formula	symmetry	system	theory	remark	result
an adlayer of SiH3 on Si/Ti-terminated Ti5Si3(0001)	-	1.44 nm² cell	RPBE//rev-vdW-DF2	not checked against measurements; its magnetic state may differ from rev-vdW-DF2's	mean formation energy per adsorbate (4.2 per nm², against SiH4(g) and H2(g)) -0.71 eV; mean formation energy per adsorbate (5.6 per nm², against SiH4(g) and H2(g)) -0.46 eV
AlN (0001) face covered with adsorbed hydrogen	-	reaction Mg(C5H5)2(g) + H* → MgC5H5* + C5H6(g) (exchange with a surface group; the molecule's C atom bonds to the surface group's H atom, and the rest of the molecule stays on the surface) at a surface Al atom, 0.75 ML H coverage, 1.00 nm² surface cell	transition-state theory on r2SCAN+rVV10	not checked against measurements; the products lie above the transition state	log10 of the rate constant of crossing the barrier in s⁻¹ (from an intermediate, 1100 °C) 5.0; log10 of the rate constant of crossing the barrier in s⁻¹ (from an intermediate, 1350 °C) 6.3; log10 of the rate constant of crossing the barrier in s⁻¹ (from an intermediate, 1600 °C) 7.2
indium gallium oxide (amorphous, 1 In per 1 Ga)	-	Ga atom (neighbours O at 1.87, 1.88, 1.97 and 2.16 Å; nearest metal Ga at 2.64 Å; 1.68 Å from the defect) with the most spin in its sphere at an O vacancy (charge +1; the missing O was bonded to 1 In and 2 Ga; nearest metals Ga at 1.7 Å, Ga at 2.0 Å, In at 2.3 Å, In at 3.5 Å and In at 3.5 Å)	r²SCAN	a learned potential made the glass; this form is never the stable one in HSE06	net s spin on the atom (in its PAW sphere) 0.074 electrons; net p spin on the atom (in its PAW sphere) 0.076 electrons; net d spin on the atom (in its PAW sphere) 0.010 electrons
Pt	Fm-3m	in shear on (110) along [001], other stresses relaxed	RPBE	the same calculation in r2SCAN missed its lab check; sensitive to the electronic smearing; in r2SCAN an instability sets in before the peak	ideal shear strength (first peak of the true stress) 5.45 GPa
hydroxylated monoclinic ZrO2(-111), with 4.5 bridging OH per nm²	-	Si atom (in C3H7Cl2Si; bonded to C and 2 Cl, and to 2 O of the surface) of reacted Si(nPr)Cl3 (split into C3H7Cl2Si (on O and Zr) and Cl (on Zr)), coverage 0.75 per nm²	r2SCAN+rVV10	other products may be lower	bond length Si-C 1.89 Å; shortest bond length Si-Cl 2.20 Å; longest bond length Si-Cl 2.25 Å; shortest bond length Si-O (to the surface) 1.71 Å; longest bond length Si-O (to the surface) 1.74 Å; height above the adsorbate-free surface's top heavy atom 1.0 Å
gas-phase dissociative ionization e⁻ + W(OMe)2 → W(OMe) + OCH3⁺ (rearranged) + 2 e⁻	-	-	ωB97M-V//ωB97X-D3(BJ)	not checked against measurements; a ground state's spin is unsure	thermochemical threshold energy at 0 K 12.34 eV
ZrO$_2$ in the tetragonal P42/nmc structure with Bi replacing 12.5% of the cations, charge-balanced by vacancies on 3.12% of the O sites	-	relaxed lattice parameters and positions (zero stress), one Zr$_{28}$Bi$_4$O$_{62}$ SQS, no configurational averaging	r2SCAN+rVV10	this method missed its lab check; the tetragonal cell is distorted, and is tetragonal only on average	mean static permittivity (at fixed strain) 41.8; lowest principal static permittivity (at fixed strain) 24.3; middle principal static permittivity (at fixed strain) 42.3; highest principal static permittivity (at fixed strain) 58.8
germanium (space group Fd-3m) substitutionally doped with indium to 3.4×10²⁰ atoms/cm³ (0.781 atomic percent)	-	neutral dopants on a regular lattice, r2SCAN cell of the dopant-free crystal, SOC off, L valley used for the CBM	LAK on r2SCAN geometries	not checked against measurements	theoretical band gap of the undoped host 0.754 eV